4H-CSi, P<sub>Si</sub> defect, 4H polytype, charge state +1, C_3v symmetry | HSE06 at r2SCAN's lattice | average P–C bond length over 4 bonds to the defect P 1.819 angstrom